- a parallel bilayer of MoSi2N4 in AbBcBbA BcCaCcB stacking, at +4% biaxial strain, sites lettered from the bottom, anions in capitals: rev-vdW-DF2 with spin-orbit coupling (remark: not checked against measurements) mean electrostatic potential at the upper layer's atoms minus the lower's 207.3 mV
- parallel bilayer of GaSe-type GaTe in AbbA BccB stacking, sites lettered from the bottom, anions in capitals: HSE06 on r2SCAN+rVV10 geometries (remark: not checked against measurements) mean electrostatic potential at the upper layer's atoms minus the lower's -38.1 mV